Simulation summary

When Ag_Ga in alpha-GaN (charge-state-specific ground-state geometry) is calculated with HSE06 (remark: a doubtful electronic state; it may have changed its form; not checked against measurements), the thermodynamic transition level ε(0/-1) relative to the valence band maximum under -2% biaxial strain in the (001) plane is 1.328 eV and the defect level E(0/-1) − E_v in the most stable orientation, uniaxially stressed along [100] to -1% strain is 1.269 eV.
When the reaction O-H* + O-GaEt2* → (O)2GaEt* + C2H6 (later ligand exchange; following O-H* + GaEt3 → O-GaEt2* + C2H6; the grafted Ga is bonded to one O and one OH of the surface) on a-SiO2 surface, OH coverage 4.1 nm⁻² (1.45 nm² simulation cell) is calculated with transition-state theory on r2SCAN+rVV10 (remark: this method missed its lab check on barriers; one patch of a glass that a learned potential made), the log10(k/s⁻¹) at 100 °C is -0.1, the log10(k/s⁻¹) at 200 °C is 2.6, the log10(k/s⁻¹) at 300 °C is 4.3 and the log10(k/s⁻¹) at 400 °C is 5.5.
We ran r2SCAN+rVV10 on Pca2₁ ZrO2 with Sc on 6.25% and Ta on 6.25% of the cation sites (relaxed lattice parameters and positions (zero stress), one Zr28Sc2Ta2O64 SQS, no configurational averaging) and found that its mean static k value at fixed strain is 25.2, its static relative permittivity ε_r along the long axis a at constant strain is 21.6, its static relative permittivity ε_r along the b axis at constant strain is 27.1 and its ε_c at fixed strain (static, polar axis) is 26.8.
We ran PBEsol on HSE06 geometries on V_P in zinc-blende GaP (charge +2, spin 1/2, about C3v symmetry, nucleus: Ga with 3 P at 2.31 Å, with the most spin, mean of 3 alike) (remark: this charge is never the stable one) and found that its site spin magnetisation (Voronoi-cell integration) is 0.164 electrons.